Calculated properties

compound & system & method & remark & result \\
\hline
surface step Zr(CH$_{3}$)Br$_{3}$* + H* → ZrBr$_{3}$* + CH$_{4}$* on the Al-terminated (110) surface of D0_23 ZrAl$_{3}$ & - & harmonic transition-state theory on optB88-vdW//rev-vdW-DF2 & the same calculation in rev-vdW-DF2 missed its lab check on barriers & log10 of the forward rate constant in site⁻¹ s⁻¹ at 200 °C and unit coverages 2.6; log10 of the forward rate constant in site⁻¹ s⁻¹ at 300 °C and unit coverages 4.5; log10 of the forward rate constant in site⁻¹ s⁻¹ at 400 °C and unit coverages 5.8; log10 k$_{b}$ (s⁻¹ per site, unit coverages) at 300 °C 4.5 \\
HCOOH(a) → COOH(a) + H(a) on Ir(211) precovered with 1.6 hexafluoroacetylacetonato ligands/nm² & 1.82 nm² cell, hfac: hexafluoroacetylacetonate & harmonic transition-state theory on RPBE//rev-vdW-DF2 & the barrier may be too high, as the path starts above the reactants' lowest state; the path may rise further; only an estimate, as no saddle converged & log₁₀ of the forward rate constant k$_{f}$ (s⁻¹) at 200 °C 5.2; log₁₀ of the forward rate constant k$_{f}$ (s⁻¹) at 300 °C 6.5; log₁₀ of the forward rate constant k$_{f}$ (s⁻¹) at 400 °C 7.3; log10 k$_{b}$ (s⁻¹ per site, unit coverages) at 300 °C -0.9 \\
the reaction CH3N(CH2)CH3* → CH3N(CH2)CH2* + H* on Al-terminated NiAl(100) & - & harmonic transition-state theory on rev-vdW-DF2 & this method missed its lab check on barriers & log₁₀ of the forward rate constant k$_{f}$ (s⁻¹) at 200 °C 2.8; log₁₀ of the forward rate constant k$_{f}$ (s⁻¹) at 300 °C 4.4; log₁₀ of the forward rate constant k$_{f}$ (s⁻¹) at 400 °C 5.6; log10 k$_{b}$ (s⁻¹ per site, unit coverages) at 300 °C -2.0 \\
the reaction Al(C2H5)Cl* → Al(C2H5)* + Cl* on Al-terminated Ni2Al3(10-11) & - & harmonic transition-state theory on r2SCAN+rVV10//rev-vdW-DF2 & the same calculation in rev-vdW-DF2 missed its lab check on barriers & log₁₀ of the forward rate constant k$_{f}$ (s⁻¹) at 200 °C 11.5; log₁₀ of the forward rate constant k$_{f}$ (s⁻¹) at 300 °C 11.6; log₁₀ of the forward rate constant k$_{f}$ (s⁻¹) at 400 °C 11.7; log10 k$_{b}$ (s⁻¹ per site, unit coverages) at 300 °C 7.5 \\
the reaction Al(CH3)2Cl* → Al(CH3)Cl* + CH3* on Al/Sc-terminated Al3Sc(111) precovered with 8.6 CH3 per nm² & 1.16 nm² cell & harmonic transition-state theory on optB88-vdW//rev-vdW-DF2 & the same calculation in rev-vdW-DF2 missed its lab check on clean surfaces' barriers; may be too fast, as any rise to the separated fragments isn't counted & log₁₀ of the forward rate constant k$_{f}$ (s⁻¹) at 200 °C -13.3; log₁₀ of the forward rate constant k$_{f}$ (s⁻¹) at 300 °C -9.0; log₁₀ of the forward rate constant k$_{f}$ (s⁻¹) at 400 °C -6.1; common logarithm of the reaction probability per surface collision from the gas phase at 300 °C, layer blocking not included -19.7 \\
H loss from Ti(CH$_{3}$)Cl$_{3}$* to give Ti(CH$_{2}$)Cl$_{3}$* and H* on the Al-terminated (110) facet of Al$_{3}$Ti already carrying 10.0 Cl adatoms per nm² & cell cross-section 1.4 nm^2 & harmonic transition-state theory on rev-vdW-DF2 & this method missed its lab check on clean surfaces' barriers; the surface itself rearranges; an adsorbed state may be short-lived; the layer has a lower arrangement that the search missed; the layer rearranges into a higher form than its reference, and a lower one may exist; may include a further rebuilding of the surface; a lower path may have been missed; may be too fast, as any rise to the separated fragments isn't counted & log₁₀ of the forward rate constant k$_{f}$ (s⁻¹) at 200 °C -11.2; log₁₀ of the forward rate constant k$_{f}$ (s⁻¹) at 300 °C -7.3; log₁₀ of the forward rate constant k$_{f}$ (s⁻¹) at 400 °C -4.5 \\
SiClOCH$_{3}$* scission to SiOCH$_{3}$* + Cl* on Si-terminated ZrSi$_{2}$ (021) (axis convention c < a < b) & - & harmonic transition-state theory on rev-vdW-DF2 & this method missed its lab check on barriers & log₁₀ of the forward rate constant k$_{f}$ (s⁻¹) at 200 °C 7.9; log₁₀ of the forward rate constant k$_{f}$ (s⁻¹) at 300 °C 8.7; log₁₀ of the forward rate constant k$_{f}$ (s⁻¹) at 400 °C 9.3; log10 k$_{b}$ (s⁻¹ per site, unit coverages) at 300 °C 2.4 \\
the reaction Ru(acac)3* → Ru(acac)2* + acac* on Al-terminated RuAl(100) precovered with 11.2 H per nm² & 1.61 nm² cell, acac: acetylacetonate & harmonic transition-state theory on r2SCAN+rVV10//rev-vdW-DF2 & the same calculation in rev-vdW-DF2 missed its lab check on clean surfaces' barriers; may be too fast, as any rise to the separated fragments isn't counted & log₁₀ of the forward rate constant k$_{f}$ (s⁻¹) at 200 °C 6.3; log₁₀ of the forward rate constant k$_{f}$ (s⁻¹) at 300 °C 7.7; log₁₀ of the forward rate constant k$_{f}$ (s⁻¹) at 400 °C 8.6 \\
(CH3)2NNH2* dissociation to CH3N(CH2)NH2* and H* on Rh(111) with 1.9 preadsorbed methylcyclopentadienyl groups per nm² & surface cell area 1.57 nm² & harmonic transition-state theory on rev-vdW-DF2 & this method missed its lab check on clean surfaces' barriers; may be too fast, as any rise to the separated fragments isn't counted & log₁₀ of the forward rate constant k$_{f}$ (s⁻¹) at 200 °C 6.6; log₁₀ of the forward rate constant k$_{f}$ (s⁻¹) at 300 °C 7.7; log₁₀ of the forward rate constant k$_{f}$ (s⁻¹) at 400 °C 8.4 \\
the reaction Mo((CH3)3CN)2* → Mo(CH3C(CH2)(CH3)N)((CH3)3CN)* + H* on Si-terminated Mo5Si3(110) & - & harmonic transition-state theory on RPBE//rev-vdW-DF2 & - & log₁₀ of the forward rate constant k$_{f}$ (s⁻¹) at 200 °C 0.5; log₁₀ of the forward rate constant k$_{f}$ (s⁻¹) at 300 °C 2.6; log₁₀ of the forward rate constant k$_{f}$ (s⁻¹) at 400 °C 4.2; log10 k$_{b}$ (s⁻¹ per site, unit coverages) at 300 °C -3.1 \\
elementary step *SiClI → *SiI + *Cl on the Si/Ti-terminated (131) facet of TiSi$_{2}$ (C54 structure, a < b < c) & - & harmonic transition-state theory on r2SCAN+rVV10//rev-vdW-DF2 & the same calculation in rev-vdW-DF2 missed its lab check on barriers; no saddle was found on the path & log₁₀ of the forward rate constant k$_{f}$ (s⁻¹) at 200 °C 13.0; log₁₀ of the forward rate constant k$_{f}$ (s⁻¹) at 300 °C 13.0; log₁₀ of the forward rate constant k$_{f}$ (s⁻¹) at 400 °C 13.1; log10 k$_{b}$ (s⁻¹ per site, unit coverages) at 300 °C 8.2 \\
reaction Cu(cyclo[CH2CH2CHCHCH2CHCHCH])* → Cu* + cyclo[CH2CH2CHCHCH2CHCHCH]* on Al/Cu-terminated η2-CuAl(001) (axes b < c < a) & - & harmonic transition-state theory on r2SCAN+rVV10//rev-vdW-DF2 & the same calculation in rev-vdW-DF2 missed its lab check on barriers; the saddle has no imaginary mode on a rigid slab & log₁₀ of the forward rate constant k$_{f}$ (s⁻¹) at 200 °C 6.8; log₁₀ of the forward rate constant k$_{f}$ (s⁻¹) at 300 °C 7.5; log₁₀ of the forward rate constant k$_{f}$ (s⁻¹) at 400 °C 8.1; log10 k$_{b}$ (s⁻¹ per site, unit coverages) at 300 °C 10.9 \\